cubic CoNiTiZn (F-43m), (110) surface plane, 4.1 Å thin film; HSE06; theoretical electronic band gap: 0.0 eV
orthorhombic IrSiY (Pnma), (010) surface plane, 4.2 Å thin film; HSE06; theoretical electronic band gap: 0.0 eV; vs lab value: bulk IrSiY (Pnma): band gap 0 eV (a metal, no gap)
Y2O2Se (I4/mmm); r2SCAN; theoretical electronic band gap: 2.6 eV
SrSn2Se3, (010) film, about 11 Å thick (on the ordered crystal's own axes); PBEsol; theoretical electronic band gap: 0.7 eV